Simulation summary

r²SCAN gives ordered CdS0.6Se0.4 in R3m (-1% biaxial strain in the (0001) plane) a lowest zone-centre optic mode frequency (negative when imaginary) of 24.34 cm⁻¹.